{"compound": "Hf₃ZrS₅Se₃", "space_group": "P3m1, No. 156", "system": "vanadium substitutional on hafnium (site 2 of 3), sublattice concentration 1/9", "method": "MS1", "remark": "doubtful: it includes the strain energy of another functional's geometry", "substitution energy [eV]": 2.81}
{"compound": "La₄BiAs₂Te", "space_group": "P2/m, No. 10", "system": "neutral point defect V_As (site 1 of 2), 32-atom cell, μi = μi(pure element)", "method": "HSE", "remark": "doubtful: it includes the strain energy of another functional's geometry", "defect formation energy [eV]": 4.36}